DFT results

Within HSE06 hybrid DFT, a germanium substitutional on phosphorus in KNbP<sub>2</sub>O<sub>8</sub> (space group C2/c, No. 15) (substitution level 1/8) is found to have a calculated largest gap near E<sub>F</sub> of 2.816 eV, a calculated E<sub>LUMO</sub> − E<sub>HOMO</sub> of 2.816 eV, a total magnetic moment per cell of 1 μB and a largest on-site spin moment of 0.698 μB.
Sr<sub>2</sub>RhGa(11-20) surface (space group R3m, No. 160) (d<sub>slab</sub> = 4.3 Å) was studied in MACE-MPA-0 (machine-learned potential), where its surface energy σ equals 0.5 J/m2.
An antimony substitutional on phosphorus in enargite-type copper thiophosphate (substitution level 1/8) was studied in DFT (PBEsol), where its calculated largest gap near E<sub>F</sub> equals 0.549 eV and its calculated E<sub>LUMO</sub> − E<sub>HOMO</sub> equals 0.549 eV.
Within MACE-MPA-0 (machine-learned potential), cobalt distannide(101) surface (space group I4/mcm, No. 140) (d<sub>slab</sub> = 4.1 Å) is found to have a surface energy σ of 0.8 J/m2.